- GaNb₄S₈ (space group F-43m, no. 216), P = 4 GPa: LAK mean density of states in a window of roughly ±0.4 eV centred on EF 0.479 states/eV per atom
- Hf₄NbS₈Te₂ (space group P3m1, no. 156): SOGGA mean density of states in a window of roughly ±0.4 eV centred on EF 0.298 states/eV per atom
- Ca₈Mg₅Zn (space group Cmmm, no. 65), P = 1 GPa: LDA mean density of states in a window of roughly ±0.4 eV centred on EF 0.792 states/eV per atom
- C₇Cr₃Mo₃N₅W₆ (space group P1, no. 1), +1% biaxial strain parallel to (001), zero out-of-plane strain: r2SCAN+SOC mean density of states in a window of roughly ±0.4 eV centred on EF 0.341 states/eV per atom
- Al₆BiGa₂P₆Sb (space group Cm, no. 8), P = 0.5 GPa: PBEsol (remark: doubtful: the average over energy may be far from the value at the Fermi level itself, and can even change the other way) mean density of states in a window of roughly ±0.4 eV centred on EF 0.123 states/eV per atom
- PbPd₆SnZn₄ (space group C2/m, no. 12), lattice fixed to that of Mg₄Pd₆SnPb: PBEsol mean density of states in a window of roughly ±0.4 eV centred on EF 0.420 states/eV per atom
- CuPt₁₂Ti₃ (space group P4/mmm, no. 123): r2SCAN mean density of states in a window of roughly ±0.4 eV centred on EF 0.561 states/eV per atom, Hill shear modulus 103.3 GPa, E_Hill 272.6 GPa, stiffness matrix element C11 359.6 GPa, stiffness matrix element C12 197.9 GPa, stiffness matrix element C13 200.9 GPa
- AuMnRh₄ (space group P-1, no. 2): HSE03 mean density of states in a window of roughly ±0.4 eV centred on EF 0.661 states/eV per atom, spin polarisation in the vicinity of the Fermi level -10.63 %, highest spin moment of any atom 4.240 μB
- AlMo₈NiTa₂ (space group P-1, no. 2): r2SCAN mean density of states in a window of roughly ±0.4 eV centred on EF 0.843 states/eV per atom
- Re₂Se₅Te₃W₂ (space group P3m1, no. 156): rev-vdW-DF2 mean density of states in a window of roughly ±0.4 eV centred on EF 0.485 states/eV per atom, spin polarisation in the vicinity of the Fermi level 6.77 %, highest spin moment of any atom 0.485 μB
- Mo6Al7 (space group R-3m): HLE17 mean density of states in a window of roughly ±0.4 eV centred on EF 0.603 states/eV per atom
- C₆Ge₅Si₃ (space group Cm, no. 8), +1% equibiaxial strain in (001): GFN1-xTB (tight binding) mean density of states in a window of roughly ±0.4 eV centred on EF 0.094 states/eV per atom
- C₈Nb₃Si₅ (space group P3m1, no. 156): HSE06 mean density of states in a window of roughly ±0.4 eV centred on EF 0.250 states/eV per atom
- Ru3PtNi2 (space group Pmma), on the lattice of Fe3PtNi2: rSCAN mean density of states in a window of roughly ±0.4 eV centred on EF 1.213 states/eV per atom
- Fe₃Si₄ (space group C2/m, no. 12), collinear AFM, moments changing sign from one (010) plane to the next: LDA mean density of states in a window of roughly ±0.4 eV centred on EF 0.927 states/eV per atom, highest spin moment of any atom 1.030 μB
- NbPt4Se8Te2 (space group P3m1): LDA mean density of states in a window of roughly ±0.4 eV centred on EF 0.355 states/eV per atom
- OPtTe (space group P4/mmm, no. 123): LDA mean density of states in a window of roughly ±0.4 eV centred on EF 0.563 states/eV per atom
- Se₈Sn₃Zr (space group Cm, no. 8), lattice fixed to that of ZrSn₃S₈: rev-vdW-DF2 mean density of states in a window of roughly ±0.4 eV centred on EF 0.269 states/eV per atom
- C₃Si₂Sn₇ (space group Cm, no. 8): r2SCAN mean density of states in a window of roughly ±0.4 eV centred on EF 0.135 states/eV per atom
- Au8In2SnPbSb4 (space group Cmmm), +3% shear strain between [100] and [010]: OFR2 mean density of states in a window of roughly ±0.4 eV centred on EF 0.435 states/eV per atom
- Cr₂Pd₉Ti (space group P4/mmm, no. 123): HSE06 mean density of states in a window of roughly ±0.4 eV centred on EF 0.517 states/eV per atom, spin polarisation in the vicinity of the Fermi level 15.39 %, highest spin moment of any atom 3.639 μB
- F₆LiNiRb₂ (space group Fm-3m, no. 225), ISPIN = 1: LDA mean density of states in a window of roughly ±0.4 eV centred on EF 0.501 states/eV per atom, energy with respect to the ferromagnetically initialized state 161.2 meV per Ni atom
- Sc2V2O7 (space group C2/m), spins alternating (110) planes: SOGGA mean density of states in a window of roughly ±0.4 eV centred on EF 0.522 states/eV per atom, highest spin moment of any atom 0.000 μB, energy relative to the ferromagnetically initialized configuration 209.8 meV per V atom
- MnO₈Rh₂W (space group Cmmm, no. 65), -2.4% equibiaxial strain in (100): r2SCAN mean density of states in a window of roughly ±0.4 eV centred on EF 0.316 states/eV per atom, spin polarisation in the vicinity of the Fermi level 22.47 %, highest spin moment of any atom 2.986 μB, average in-plane normal stress (+ tensile, − compressive) -15.32 GPa